Calculated properties

## LaRhSn$_{3}$ (#107), (100) surface, 4.7 Å slab
HISS+SOC results
work function: 4.39 eV

## Hf$_{3}$TiIn (#63), (001) surface, 6.5 Å slab
GAM results
remark: doubtful: it includes the strain energy of another functional's geometry
surface energy: 2.01 J/m²

## Si$_{7}$C$_{5}$Ge$_{2}$ (#44), Sb-on-Ge substitution, 1 of 4 replaced
PBEsol results
density of states within about 0.4 eV of the Fermi level: 0.113 states/eV per atom

## Sc$_{2}$TiB$_{6}$ (#191), (10$\bar{1}$0) surface, 4.6 Å slab
PBEsol results
work function: 4.04 eV

## ordered Cs$_{0.5}$Rb$_{0.5}$H (#65), neutral Rb vacancy, +1.2% biaxial (110) strain, 32-atom supercell, elemental reference states
PBEsol results
formation energy: 2.14 eV

## NaBaScSi2O7 (P21/m), H substituting for O (site 1 of 5), 1 in 14
SCAN+rVV10 results
remark: doubtful: it includes the strain energy of another functional's geometry
substitution energy: 7.15 eV

## Li$_{2}$RuBr$_{6}$ (#162), nanosheet, thickness of 2 layers
rVV10 results
net magnetic moment: 0.22 μB per atom

## Ba$_{3}$PbCa$_{4}$Te$_{8}$ (#139)
PBEsol results
mean electron effective mass: 0.38 electron masses